hybrid DFT (HSE06) gives S on Si's site next to Te on Si's site in diamond cubic Si [Fd-3m] (charge +1, spin 1/2, about Cs symmetry, nucleus: Si with 4 Si at 2.35 to 2.37 Å, 3.75 Å from the atom with the most spin, mean of 2 alike) (remark: probably depends on the cell's size; sensitive to the k-mesh; the isotropic part lacks core polarization) a principal ²⁹Si hyperfine value (smallest in size) of -16.3 MHz, a principal ²⁹Si hyperfine value (middle in size) of -17.4 MHz and a principal ²⁹Si hyperfine value (largest in size) of -19.3 MHz.

r²SCAN+rVV10 predicts that a shorted capacitor of polar (Pca21) Hf0.5Zr0.5O2 (001) between O-ended RuO2(100) electrodes (8 cation planes thick, ordered alloy, rutile RuO2 strained to fit the film, abrupt single-domain model, polarization counted from cubic fluorite, with 1/2 O added and 1/2 H added for each outermost cation at its top interface, polarized toward the top interface, at the interface that the polarization points toward) (remark: not checked against measurements; the film reconstructed here) has a greatest height of the film's O beyond its outermost cations of 1.43 Å.

RPBE//r²SCAN+rVV10 gives the reaction HF(g) → HF(surface, split or whole) on a-Si2N2O surface with 1.7 NH2, 3.4 OH and 3.4 NH per nm², after 6.8 HF per nm² have adsorbed (periodic surface cell, 1.18 nm² in area) (remark: not checked against measurements; a rebuilt layer, which a real surface needn't reach; its edge-sharing tetrahedra may be unusually reactive; one patch of a glass that a learned potential made; the starting surface has a lower form) a mean reaction energy (from zero up to this coverage) of -1.32 eV and a mean reaction energy (from 5.1 per nm² up to this coverage) of -1.26 eV.

r²SCAN+rVV10 predicts that the reaction Mg-O + NH3 → Mg-NH2 + H-O of one molecule with one Mg-O bond in CaMgSi2O6 with an amorphous structure (typical Mg–O bond of 1.99 Å, with 5 O around the attacked Mg and 1 Si, 1 Mg and 1 Ca on the leaving O, at angles of 101° and 114° to the bond) (remark: not checked against measurements; a learned potential made the glass; other bonds change too; the search is unsure in glasses with a metal) has an energy of the molecule beside the bond before it reacts (relative to the free gas and the empty glass) of -0.17 eV.

harmonic transition-state theory on RPBE//rev-vdW-DF2 gives the splitting of surface-bound Si3H8 into adsorbed SiH3SiH2SiH2 and one hydrogen adatom on the silicon-terminated (110) face of Mo3Si precovered with 8.9 chlorine atoms per square nanometer (slab area 1.35 × 10⁻¹⁴ cm² per cell) (remark: the barrier may be too high, as the path starts above the reactants' lowest state; the saddle has no imaginary mode on a rigid slab; the layer rearranges into a higher form than its reference, and a lower one may exist; the barrier may be too low, as DFT didn't follow the whole path) a log10 of the reaction probability per collision from the gas (300 °C, if the layer doesn't block it) of -30.1.

r²SCAN ΔSCF on r²SCAN+rVV10 geometries predicts that an O atom (in C6H15O3Si; bonded to C and Si) of reacted Si(OEt)4 (split into C6H15O3Si (on Hf and O) and C2H5O (on Hf)) on bare monoclinic HfO2(001) (coverage 0.95 per nm²) (remark: not checked against measurements; the surface is metastable, as it has a lower form; other products may be lower) has a core-level O 1s binding-energy shift (relative to O bonded to C and Si in gaseous Si(OEt)4) of 1.08 eV, an initial-state part of the O 1s shift (relative to O bonded to C and Si in gaseous Si(OEt)4) of 2.08 eV and a final-state (screening) part of the O 1s shift (relative to O bonded to C and Si in gaseous Si(OEt)4) of -1.00 eV.

HSE06-D3(BJ)//r²SCAN+rVV10 predicts that the etch step (*Si)Ge(OH)3 + H2O(g) + H2O(g) → *SiH + Ge(OH)4(g) + H2O(g) (H2O breaking the last Ge-Si back bond, with a second H2O as the proton's relay; once the site has reacted with 2 H2O) on Si0.5Ge0.5(100)-(2×1), with one H on each dimer atom (at the Ge that starts bonded to O at 1.78, O at 1.79, O at 1.80 and Si at 2.39 Å, whose 2.39 Å bond breaks, 1.22 nm² cell) (remark: r2SCAN+rVV10 missed its lab check on barriers; a lower path may exist; may include the relief of strain in an etched pit; one random arrangement of the alloy) has a reverse barrier (from the adsorbed products) of 1.59 eV.

LAK on r²SCAN+rVV10 geometries gives γ-polytype InSe (R3m) where N occupies 3.12% of the Se sites, dopant density 5.3 × 10²⁰ cm⁻³ (bulk layered crystal, ordered array of neutral dopants, site bonded to 3 In in the upper half of its layer (along z), undoped r2SCAN+rVV10 lattice, site symmetry 3m, no SOC) (remark: not checked against measurements; another form is close in energy, and other methods may prefer it; its carriers are neither clearly free nor bound) a magnetic moment per dopant of 0.97 μB, a magnetic moment on N of 0.40 μB and a magnetic moment on N's neighbors of -0.04 μB.

r²SCAN+rVV10 predicts that the reaction Si-N + H2 → Si-H + H-N of one molecule with one Si-N bond in amorphous SiCN:H with a hydrogen content of 21 at.% (simulation cell Si46N32C26H28) (single site selected for low ETS, d(Si–N) = 1.94 Å, attacked Si bonded to 2 N + 2 C, leaving N to 3 Si, ∠Si–N–Si = 103° and 144° from this bond) (remark: not checked against measurements; the glass is a bond-switching model; this glass's gap and easiest reactions may be those of defects) has an energy of the molecule beside the bond before it reacts (relative to the free gas and the empty glass) of 0.40 eV.

r²SCAN on r²SCAN+rVV10 geometries gives a surface Mo atom (bonded to 2 O and 10 Mo, and to O of the adsorbate; 1.0 Å below the adsorbate-free surface's top heavy atom) beside reacted Hf(OtBu)4 (split into C12H27HfO3 (on O) and C4H9O (on Mo)) on Mo(110)-(2×1) with 0.5 ML of O in threefold hollow sites (surface coverage 0.55 nm⁻²) (remark: other products may be lower) a Bader charge of Mo (ground state) of 0.89 e and a Bader charge of Mo (with the core hole, counting its charge) of 0.42 e.

HSE06 on r²SCAN geometries predicts that Si-on-In substitution at the P-core perfect 60° dislocation of InP [F-43m, No. 216] (Burgers vector 1/2⟨110⟩, line along ⟨110⟩, glide plane (111), core structure: glide set, with a 5/7 ring and a single period, one defect per 16.7 Å of line) (remark: not checked against measurements) has a most stable charge state (at the core, Fermi level 63% of the way up the gap) of 1 e and a most stable charge state (in the bulk, Fermi level 63% of the way up the gap) of 1 e.

r²SCAN-D4//ωB97X-D3(BJ) gives the gas-phase dissociative electron attachment e⁻ + Zr(GeH3)(NMe2)3 → Zr(NMe2)3 + GeH3⁻ (remark: not checked against measurements) a thermochemical threshold energy at 0 K of 1.21 eV.

binary-encounter-Bethe (BEB) theory on G0W0 levels//ωB97X-D3(BJ) gives gaseous Nb(NtBu)(OH)3 (name: (tert-butylimido)trihydroxoniobium) (remark: not checked against measurements) a total electron-impact ionization cross section at 10 eV of 0.108 Å², a total electron-impact ionization cross section at 12 eV of 0.715 Å², a total electron-impact ionization cross section at 15 eV of 3.17 Å², a total electron-impact ionization cross section at 20 eV of 8.54 Å², a total electron-impact ionization cross section at 30 eV of 16.2 Å² and a total electron-impact ionization cross section at 50 eV of 22.9 Å².

DFT (r2SCAN) gives the Sn_{Ga}–F_{i} pair in wurtzite GaN (most stable geometry for each charge state) (remark: one charge would lose its carrier to a band; not checked against measurements) a transition level above valence band (+1/0) of -0.30 eV, a pressure coefficient of the transition level's height above the valence band (+1/0) of -21 meV/GPa and a pressure coefficient of the transition level's depth below the conduction band (+1/0) of 56 meV/GPa.

hybrid DFT (HSE06) gives an O vacancy with extra H near the Ga-terminated GaAs(001)/Al2O3 interface (0.1 Å into the amorphous Al2O3 from interface 1, the upper cation-terminated (001) face of GaAs against Al2O3) (remark: one site in one model) a net spin moment (charge state +1) of 0.00 μB, a length of the H atom's shortest bond, to Al (charge state +1) of 1.689 Å and an intrinsic atomic orbital (IAO) charge of the H atom (charge state +1) of -0.20 e.

DFT (PBEsol) predicts that Ba-doped polar orthorhombic ZrO2 (Pca2₁) with Ba on 6.25% of cation sites and charge-compensating vacancies on 3.12% of O sites ((001) layer under equibiaxial strain of -2%, one Zr30Ba2O62 special quasi-random cell, domain-wall-free switching through Pbcm with oxygen displaced across the cation layers) (remark: the same calculation in r2SCAN+rVV10 missed its lab check; real films switch at far lower fields) has an intrinsic coercive field from the path's steepest slope (forward) of 16.7 MV/cm and an intrinsic coercive field from the path's steepest slope (backward) of 14.3 MV/cm.

DD-RSH-CAM gives As_{Te} in cubic CdTe a distance from the As atom to its nearest neighbour, Cd (charge +1) of 2.65 Å, a displacement of the As atom from the lattice site (charge +1) of 0.90 Å, a distance from the As atom to its nearest neighbour, Cd (charge 0) of 2.61 Å and a displacement of the As atom from the lattice site (charge 0) of 0.07 Å.

HSE06 on r²SCAN+rVV10 geometries gives a free-standing (011) film of 8 cation layers cut from polar orthorhombic (Pca21) ZrO2 (polar axis c, with 1 × (O replaced by NH) on each face per 38 Å² cell) (remark: not checked against measurements; includes the effect of the field from its faces' net charge; it may have no barrier to the lower form; only metastable) an excess energy per surface area (mean of both faces, relative to the crystal and free NH3 and H2O at 0 K) of 2.011 J/m² and an energy relative to the bulk monoclinic (P21/c) phase and free NH3 and H2O at 0 K of 656.1 meV per cation.

r²SCAN+rVV10 gives polar orthorhombic HfO2 with Ti substituting for 12.5% of the cations ((001) layer under equibiaxial strain of +2%, one Hf28Ti4O64 special quasi-random cell, domain-wall-free switching with interchange of spacer and polar sublayers) a volume per cation site (at the transition state) of 33.65 Å³ and a calculated band gap (at the transition state) of 3.38 eV.

DFT (r2SCAN) predicts that an O atom (bonded to 4 Zn; 2.75 Å from the defect) at an O vacancy with one H 2.7 Å away (charge -1; as H on metal; the missing O was bonded to 4 Zn; the metals nearest to the vacant site are Zn at 1.6 Å, Zn at 1.7 Å, Zn at 1.7 Å, Zn at 2.8 Å and Zn at 3.1 Å) in amorphous In-Zn oxide (In:Zn = 1:5) (remark: such values missed their lab check; a learned potential made the glass; metals trap two of the electrons, and in HSE06 such forms are almost never as stable as charge +1; the sign means little, as η is near 1) has a quadrupole coupling C_Q of ¹⁷O of 0.97 MHz and a field-gradient asymmetry η of 0.94.

rev-vdW-DF2 gives Si3H8* dissociation to SiH3SiHSiH3* + H* on the (10-12) face of Si-terminated NbSi2 carrying 7.8 CH3O per nm² (slab area 1.53 × 10⁻¹⁴ cm² per cell) (remark: this method missed its lab check on clean surfaces' barriers; the surface itself rearranges; the layer rearranges into a higher form than its reference, and a lower one may exist; the barrier may be too low, as DFT didn't follow the whole path) a reverse activation barrier from the separately adsorbed products of 1.24 eV.

rev-vdW-DF2 gives the reaction Co(EtCp)2(g) + 14 NH3(g) → Co(s) + 14 HCN(g) + 23 H2(g) (remark: this method missed its lab check, putting depositions too far uphill) an electronic reaction energy of 30.41 eV, a reaction free energy with each gas at 1 bar (200 °C) of 11.05 eV, a reaction free energy with each gas at 1 bar (300 °C) of 8.12 eV and a reaction free energy with each gas at 1 bar (400 °C) of 5.13 eV.

r²SCAN + T-matrix predicts that Mo_{In} in zincblende InAs (+1 charge state with 2 unpaired e⁻) (remark: not checked against measurements; the defect's scattering is probably a little low; a charged defect's resonance can depend on the cell's size; leaves out scattering by the defect's spin or reorientation; the host's gap nearly or wholly closes in this functional) has a lowest resonant phonon-scattering frequency (sharp or broad, from the scattering phase shifts) of 2.3 THz.

HSE06 on r²SCAN geometries gives Zn2SnO4 (P4122) with Zr at 1.5×10²¹ cm⁻³ on 12.5% of Sn sites (neutral dopants in a periodic supercell, undoped r2SCAN lattice parameters, without SOC) (remark: not checked against measurements) a band velocity relative to the undoped band's (corrected for the array's band folding, conduction band, at the level that one electron per dopant would reach) of 1, a spectral weight kept by the unfolded band (conduction band, at the level that one electron per dopant would reach) of 94 %, a share of the band on Zr (conduction band, at the level that one electron per dopant would reach) of 0.8 % and a share of the band on the replaced atom before doping (conduction band, at the level that one electron per dopant would reach) of 3.0 %.

r²SCAN+rVV10 gives the reaction O-SnCl* + Sb(SiMe3)3 → O-Sn(Sb(SiMe3)2)* + SiMe3Cl (ligand swap with a co-reactant; following O-H* + SnCl2 → O-SnCl* + HCl; the grafted Sn is bonded to one O and one OH of the surface) on hydroxylated (101) surface of α-cristobalite SiO2, 4.9 OH nm⁻², all single silanols (slab model with a 1.63 nm² lateral cell) a Sn-Sb distance at the transition state (a bond that the reaction forms) of 2.93 Å, a Si-Cl distance at the transition state (a bond that the reaction forms) of 2.56 Å, a Sb-Si distance at the transition state (a bond that the reaction breaks) of 2.96 Å, a Sn-Cl distance at the transition state (a bond that the reaction breaks) of 2.74 Å and a lower bound on the transition state's imaginary frequency of 124 cm-1.

DFT (PBEsol) gives a single Os adatom on Hf(0001) (remark: the same calculation in r2SCAN+rVV10 missed its lab check on barriers) a hopping diffusion barrier in the easiest direction of 0.384 eV.

ωB97M-V//ωB97X-D3(BJ) gives the reactant complex of the gas-phase protolysis NbCl5 + PH3 → Nb(PH2)Cl4 + HCl (singlet) (remark: not checked against measurements) an enthalpy at 298 K relative to the separated reactants of -54.9 kJ/mol.

DFT (r2SCAN) gives zinc- and molybdenum-codoped wurtzite AlN, with 25% and 8.33% of cation sites occupied, respectively (stress-free, single Al32Zn12Mo4N48 special quasirandom structure, lowest-barrier path found without constraints for polarization reversal in 48 formula units) (remark: not checked against measurements; an electronic state is unsure; a structure has almost no gap, so the k-mesh may be too coarse) a switching barrier of 85.6 meV per formula unit.

DFT (r2SCAN) gives the C_{Si}–P_{Si} pair in 3C-SiC (3C polytype, charge +1, Cs symmetry, atom: the defect's C, with 4 C as neighbours) an on-site force constant (stiffest axis, with all other atoms held) of 21.8 eV/Å², an on-site force constant (middle axis, with all other atoms held) of 21.2 eV/Å² and an on-site force constant (softest axis, with all other atoms held) of 18.8 eV/Å².

HSE06 on r²SCAN geometries predicts that an O atom (bonded to 1 Ga and 3 Zn at 1.85 to 2.07 Å) in amorphous Ga-Zn-O with Ga:Zn = 1:1 (defect-free quenched configuration #8) (remark: such values missed their lab check; a learned potential made the glass) has a quadrupole coupling C_Q of ¹⁷O of 2.66 MHz.

a mean-field microkinetic model on rev-vdW-DF2 (worse than guessing on published processes) gives thermal ALD of Cu on Cu(111) with [Cu(iPr-amd)]2 as precursor and CH3CH2OH as co-reactant (doses: 10 Pa for 2 s then 100 Pa for 10 s, with 5 s purges, iPr-amd: N,N'-diisopropylacetamidinate) (remark: this model missed its lab check; the precursor already loosens a ligand as it lands; the model has no sink for the precursor's carbon, so any that stays limits growth; unlimited, CVD-like growth from an endless supply of gas, with solid C favoured) a net Cu growth per cycle (400 °C) of 21000 atoms/nm².

r²SCAN+rVV10 on r²SCAN geometries gives cleavage through a sheet of Al on Ta sites in the (10-10) plane of TaN [P-6m2] (WC-type structure, 2.95 Al per nm² or 1 per 4 primitive cells of the plane, neutral cell, cut between atomic planes 1.70 Å apart, with N outermost on one side and Ta on the other) (remark: not checked against measurements; r2SCAN probably overstates the clean faces' magnetism) a change in the rigid work of separation per Al atom (from the pure crystal's) of -3.16 eV, a peak traction (in rigid separation, estimated at r2SCAN's peak opening) of 51.6 GPa and a relative change in the peak traction (from the pure crystal's, estimated at r2SCAN's peak opening) of -20.6 %.